## HfZrTa₂Nb₂ [Cm]
DFT (LDA) results
density of states within about 0.4 eV of the Fermi level: 1.321 states/eV per atom